First-principles data

| Formula | Case | Theory | Remark | log10 of the net turnover frequency in s⁻¹ at 150 °C, neglecting competing reactions | log10 of the net turnover frequency in s⁻¹ at 250 °C, neglecting competing reactions | log10 of the net turnover frequency in s⁻¹ at 350 °C, neglecting competing reactions |
|---|---|---|---|---|---|---|
| amorphous SiO₂ with 4.1×10¹⁴ OH/cm² | reaction O-[C3H9Si]* + AlHMe2 → O-AlHMe* + [C3H9Si]Me (AlHMe2 = hydridodimethylaluminium) at a full inhibitor layer of (dimethylamino)trimethylsilane (bound by SiMe3(NMe2) + H* → SiC3H9* + C2H7N; 2.8 per nm²), less one molecule per cell,, A = 1.45 nm², P = 10 Pa | transition-state theory on r2SCAN+rVV10 | not checked against measurements; one patch of a glass that a learned potential made; the slab has a lower form; with estimated vibrations | -9.5 | -8.0 | -7.0 |